HSE predicts that a near-interfacial V_O center in the Al$_{2}$O$_{3}$ (amorphous)/β-Ga$_{2}$O$_{3}$($\bar{2}$01) stack (6.0 Å into the β-Ga2O3 from interface 2, at a site bonded to 4 Ga) (remark: one site in one model; this method missed its lab check) has a transition level above valence band of β-Ga2O3 (+2/0) of 3.44 eV, a transition level below conduction band of β-Ga2O3 (+2/0) of 0.75 eV, a transition level above valence band of amorphous Al2O3 (+2/0) of 2.75 eV and a transition level below conduction band of amorphous Al2O3 (+2/0) of 2.69 eV.